Computed values

formula, space group, case, theory, remark, result
amorphous oxide with a metal composition of In:Ga:Zn = 3:1:1, -, "In atom (neighbours O at 2.08, 2.11, 2.14, 2.16 and 2.27 Å; nearest metal Ga at 3.04 Å; 2.88 Å from the defect) at interstitial H (charge 0; as H on metal; nearest metals Zn at 1.7 Å, Zn at 2.0 Å, In at 2.9 Å, In at 3.0 Å and In at 3.2 Å)", LAK on r²SCAN geometries, a learned potential made the glass; the structure isn't a minimum in HSE06; this form is never the stable one in HSE06, spin-up minus spin-down s-electron count in the atomic PAW sphere -0.002 electrons; n_p↑ − n_p↓ within the atomic PAW sphere -0.003 electrons; spin-up minus spin-down d occupation in the atom's PAW sphere 0.000 electrons
gas-phase reaction GaH3(NH2Me) → GaH3 + MeNH2, -, -, a collision-limit estimate on CCSD(T)//PBE0-D3(BJ), not checked against measurements, upper bound on log10(k∞/s⁻¹) at 200 °C 6.0; upper bound on log10(k∞/s⁻¹) at 300 °C 7.9; upper bound on log10(k∞/s⁻¹) at 400 °C 9.2
gas-phase DEA pathway of CH3OO with O2⁻ as the ionic fragment and CH3 as the neutral fragment, -, parent molecule: methylperoxyl radical, r²SCAN-D4//ωB97X-D3(BJ), not checked against measurements, "E_th (thermochemical, 0 K) 0.84 eV"
Σ65 (740)[001] symmetric tilt grain boundary in fcc Al, -, -, r²SCAN + Landauer transport, this method missed its lab check, "specific resistance 0.403 fΩ m²; average reflection probability R 36.0 %; area-normalised Landauer conductance, G/A 0.8944 ×10¹⁵ S/m²"
β-silicon nitride, -, "Ge–C defect pair (GeSi–CN), charge 0, spin 1/2, on the N site with 3 Si at a mean 1.73 Å, about Cs symmetry, nucleus: N with 2 Si at 1.72 Å and 1 Ge at 1.82 Å, 3.02 Å from the atom with the most spin, mean of 2 alike", HSE06, -, ¹⁴N HFC principal value A_ii (lowest in magnitude) 0.73 MHz; nitrogen-14 hyperfine interaction tensor eigenvalue with the middle absolute value 0.79 MHz; A(¹⁴N) principal value (largest in magnitude) 2.83 MHz; part of the ¹⁴N hyperfine constant a_iso due to core-electron spin polarization -0.53 MHz
α-cristobalite SiO2(101) surface with a single-silanol density of 4.9 nm⁻², -, "reaction O-SiMe2(NMe2)* + H → O-SiMe2* + HNMe2 (ligand's removal by a hydrogen atom; following O-H* + SiMe2(NMe2)2 → O-SiMe2(NMe2)* + HNMe2; the grafted Si is bonded to one O of the surface), surface cell area 1.63 nm²", r²SCAN+rVV10, the saddle covers only part of the step, "zero-point correction to E_a from the adsorbed state 0.09 eV; zero-point correction to E_TS, with the separated reactants as the zero of energy 0.12 eV"
amorphous Al2SiO5, -, "one H2 molecule, at one cell's lowest site, centred 2.57 Å from the nearest atom of the undisturbed glass, closest contact H to O 2.38 Å", rev-vdW-DF2 on r²SCAN+rVV10 geometries, not checked against measurements; a learned potential made the glass, incorporation energy relative to the isolated gas species (negative if bound) 0.08 eV
the aqueous cleavage of the Si-O bond of Si(NHSiH3)(OSiH3)(OH)-OSiH3 (a cluster model of silicon oxynitride) by H3PO4, -, "3 further explicit waters, etchant at 1 mol/L, associative path", ωB97M-V/C-PCM//B3LYP-D4, "this method missed its lab check; no saddle was found, so a constrained structure stands in for it", "first transition-state free energy referenced to the reactants at infinite separation (silicon–oxygen bond formation, 25 °C) 57.8 kJ/mol"
clean W(110), -, "MoCl5 adsorbed on a full inhibitor layer of pentanenitrile (bound by BuCN → C5H8N* + ½ H2; 2.7 per nm²), 1.48 nm² surface unit cell", r²SCAN+rVV10, -, "shortest adsorbate–surface Cl–W distance (Cl of the adsorbate, W of the surface) 2.79 Å; precursor Mo height relative to the top of the undisturbed layer (highest heavy atom) 1.8 Å; q_Bader of the adsorbed molecule -0.98 e"
"bare HfO2(001) (monoclinic, rearranged, 8.5 O replaced per nm², 2 F added per O removed)", -, "reaction O(surface) + F2(g) → 2 F(surface) + 1/2 O2(g), surface unit cell of 1.05 nm²", r²SCAN+rVV10, "not checked against measurements; a rebuilt layer, which a real surface needn't reach", average reaction energy from zero to this coverage -5.31 eV
"lone N ad-atom directly on TiN(100), with no layer in between", -, -, RPBE, not checked against measurements, atomic adsorption energy with respect to the isolated atom (negative means binding) -3.671 eV
CHCHCHC* fragmentation step giving CHCHC* + CH* on an Rh(111) slab, -, -, optB88-vdW//rev-vdW-DF2, not checked against measurements, ΔE of reaction with adsorbates at infinite separation 0.00 eV
Co(0001) with adsorbed CH3CHOH, -, -, rev-vdW-DF2, -, d(O–H) in the adsorbate 0.98 Å
a-InGaZnO4 (cooling rate 270 K/ps), -, "O atom (bonded to 1 In, 1 Ga and 1 Zn; 2.75 Å from the defect) at interstitial H (charge -1; as H on metal; nearest metals Ga at 1.5 Å, Zn at 2.5 Å, In at 2.6 Å, Zn at 2.9 Å and In at 3.3 Å)", r2SCAN, "not checked against measurements; a learned potential made the glass; usually not the lowest form at this charge; without the cell's charged background, about 0.2 eV higher per unit of positive charge; with the core hole its sign may differ", initial-state contribution to the O 1s binding energy shift from the average over O atoms in the defect-free film -0.24 eV; initial-state O 1s core-level binding energy shift relative to the same atom in the defect-free structure 0.10 eV
TiO2 anatase, -, "film orientation: (101), biaxial strain: 0%, space group: I41/amd, axes: ideal anatase cell", LDA, the same calculation in PBEsol on the r2SCAN+rVV10 structure missed its lab check, aa component of the electronic dielectric tensor 6.90; b-axis optical permittivity 6.90; ε_∞ (E ∥ c) 6.29
the aqueous cleavage of the Si-O bond of Si(OSiH3)2(NH2)-OSiH3 (a cluster model of silicon oxynitride) by water (helped by H3PO4), -, "3 further explicit waters, etchant at 1 mol/L, associative path", ωB97M-V/C-PCM//B3LYP-D4, this method missed its lab check, Gibbs energy ΔG of the post-reactive complex relative to the reactants at infinite separation (25 °C) 18.8 kJ/mol
Ge–Si bond oxidation in GeH2(SiH3)-SiH3 (SiGe model cluster) by aqueous HO2⁻, -, "no further explicit waters, etchant at 1 mol/L, an alternative to the lowest path found, multistep oxidation", PBE0-D3(BJ)/SMD//B3LYP-D4, "this method missed its lab check; rough, as a constrained structure stands in for a saddle; with so few waters the separated reactants lie too high, so the etchant seems too reactive; ωB97M-V's barriers for Ge and SiGe are far above those from measured etch rates", Gibbs energy of activation at 25 °C taken as the largest increase from the reactants or any preceding minimum 32.4 kJ/mol
iridium, #225, "interstitial S at the 1/2⟨110⟩ 60° dislocation, b = 1/2⟨110⟩, line direction ⟨110⟩, slip plane (111), defect spacing of 8.1 Å along the line", PBEsol, -, bulk value of the shortest S bond length 2.15 Å; Löwdin atomic charge on S (bulk) 0.48 e
anatase TiO2 with 7 Sn for Ti in 8 formula units, -, "one quasi-random cell, stress-free, space group P-42m, the ideal anatase cell's axes a ≤ b", LDA, not checked against measurements, unit-cell dimension a 3.934 Å; b 3.934 Å; unit cell parameter c 10.188 Å; cell volume per formula unit 39.42 Å^3
Ca atom dissolved interstitially in amorphous Al2O3, -, "q = +2, mean over supercells", HSE06 on r²SCAN geometries, "not checked against measurements; a learned potential made the glass; may be too low, as a lower state was found", barrier to diffuse 10 Å from its lowest-energy site 3.95 eV
gas-phase dissociative ionization e⁻ + As(OEt) → As⁺ + OEt + 2 e⁻, -, -, B2GP-PLYP-D3(BJ)//ωB97X-D3(BJ), not checked against measurements; an atom's spin-orbit lowering may be too small; a structure keeps a stray imaginary mode, "E_th (thermochemical, 0 K) 12.42 eV"
an isolated pair of neutral Ne and Cl atoms, -, "lowest electronic state found, relative to the separate atoms", scalar-relativistic MP2, not checked against measurements, interaction energy at a separation of 0.45 Å 624.0 eV; interaction energy at a separation of 0.5 Å 480.2 eV; interaction energy at a separation of 0.6 Å 271.4 eV; interaction energy at a separation of 0.7 Å 155.0 eV; interaction energy at a separation of 0.8 Å 92.07 eV; interaction energy at a separation of 0.9 Å 57.09 eV
gas-phase reaction BMe3 + H2S → BMe2(SH) + CH4, -, -, transition-state theory on ωB97M(2)//PBE0-D3(BJ), not checked against measurements; the barrier from the reactants' complex may be much higher, log10 of the pseudo-first-order rate constant in s⁻¹ at 100 Pa of co-reactant and 200 °C -9.0; log10 of the pseudo-first-order rate constant in s⁻¹ at 100 Pa of co-reactant and 300 °C -7.0; log10 of the pseudo-first-order rate constant in s⁻¹ at 100 Pa of co-reactant and 400 °C -5.6
gas-phase protolysis Pt(MeCp)(CH3)3 + N2H4 → Pt(NH2NH)(CH3)3 + MeCpH, -, MeCpH: 1-methylcyclopentadiene, r²SCAN-D4//ωB97X-D3(BJ), the same calculation in ωB97M-V missed its lab check on transition metals' reaction enthalpies, enthalpy of reaction at 298 K 121.4 kJ/mol
"H-covered Si0.75Ge0.25(001)-(2×1) under −1.0% epitaxial strain, commensurate with Si", -, "reaction Ge2H6(g) + H* → GeH3* + GeH4(g) (exchange with a surface group; the molecule's Ge atom gives one of its own H atoms to the leaving group, and takes the surface's) at a surface Si atom, surface cell area 2.36 nm²", ωB97M-V//r²SCAN+rVV10, not checked against measurements; one random arrangement of the alloy; the saddle covers only part of the step, "activation energy from the adsorbed state 1.83 eV; E_TS − E(separated reactants) 1.33 eV; reverse barrier height with respect to the products in their adsorbed state 1.70 eV; maximum uphill energy along the full pathway through desorption, from any state to any later one 1.83 eV"
interstitial H near the interface of Al2O3 on Al0.25Ga0.75N(0001), -, "4.6 Å into the Al0.25Ga0.75N from interface 1, the Ga face, (0001), of Al0.25Ga0.75N against Al2O3, bonded to 1 N at charge +1, bonded to 1 Al + 2 Ga at charge -1", TASK, "one site in one model; a metastable level in HSE06; the H stays a proton, with its electrons on the stack's own atoms; its depth differs with its charge; the same calculation in HSE06 missed its lab check", "E_t − E_v (0/-1), Al0.25Ga0.75N 1.40 eV"
amorphous In-Ga oxide (In:Ga = 1:1), -, "O atom (bonded to 2 In and 2 Ga; 3.17 Å from the defect) at an O vacancy (charge 0; the missing O was bonded to 3 In and 1 Ga; nearest metals Ga at 1.8 Å, In at 1.8 Å, In at 2.2 Å, In at 2.5 Å and Ga at 3.3 Å)", r2SCAN, not checked against measurements; a learned potential made the glass; with the core hole its sign may differ, initial-state contribution to the O 1s binding energy shift from the average over O atoms in the defect-free film 0.26 eV; initial-state O 1s core-level binding energy shift relative to the same atom in the defect-free structure 0.12 eV
the reaction SiClI3* → SiClI2* + I* on Si-terminated tetragonal MoSi2(112), -, -, r²SCAN+rVV10//rev-vdW-DF2, the same calculation in rev-vdW-DF2 missed its lab check; the saddle is mainly another motion than the bond's breaking; further bonds break past the saddle, transition-state energy referenced to the vapor-phase reactant -1.71 eV
Ru in place of one Ni atom 0.7 Å below the Ni-terminated δ-Ni2Si(100) surface, -, axes b < a < c, BEEF-vdW on rescaled rev-vdW-DF2 geometries, the same calculation in rev-vdW-DF2 missed its lab check on pure metals; the clean slab may be magnetic, "reaction energy for substituting Ru for Ni, consuming solid Ru and forming ferromagnetic solid Ni 0.66 eV"
cleavage of the B–N bond by aqueous F⁻ in the B(OH)2-NHSiH3 cluster model of SiBN, -, "3 added explicit waters, c(etchant) = 1 mol/L, along the associative path", ωB97M-V/SMD//B3LYP-D4, this method missed its lab check, "E_el(INT3, adduct) − E_el(separated reactants) 6.4 kJ/mol; electronic energy of TS4 (B–N bond cleavage) relative to the separated reactants 13.3 kJ/mol; ΔE_el(separated reactants → product complex) -57.2 kJ/mol"
organosilicate glass (SiCOH) with CH3/Si = 1/3 (Si30C10O55H30 model), -, "reaction Si-O + NH3 → Si-NH2 + H-O of one molecule with one Si-O bond, representative scissile bond of 1.6 Å, attacked Si center 4-fold coordinated by O, departing O 2-fold by Si with a bond angle of 153°", r²SCAN+rVV10, the glass is a bond-switching model, zero-point energy correction to the pre-reaction complex energy (relative to the free gas and the empty glass) 0.17 eV; zero-point contribution to the energy of reaction (referenced to the isolated molecule and pristine glass) 0.10 eV
interstitial hydrogen in amorphous indium gallium zinc oxide (In:Ga:Zn = 3:2:1), -, mean across sites, HISS, a learned potential made the glass; not checked against measurements, "E_a,min (single proton hop to another O, q = +1) 0.74 eV"